H interstitial close to the Si(110)/SiO2 interface, 2.2 Å into the Si from interface 1, bonded to 2 Si at charge +1, bonded to 1 Si at charge -1 by HSE06 (remark: one site in one model; a metastable level; this method missed its lab check) → transition level above valence band of Si (0/-1) 0.62 eV, transition level below conduction band of Si (0/-1) 0.51 eV, transition level above valence band of amorphous SiO2 (0/-1) 4.16 eV, transition level below conduction band of amorphous SiO2 (0/-1) 3.32 eV
interstitial H near the interfaces of the HfO2/SiO2/Si(001) structure, 6.5 Å into the Si from interface 1, the upper (001) face of Si against SiO2, bonded to 2 Si at charge +1, bonded to 1 Si at charge -1 by r2SCAN (remark: one site in one model; a metastable level in HSE06; the same calculation in HSE06 missed its lab check) → transition level above valence band of Si (0/-1) 0.53 eV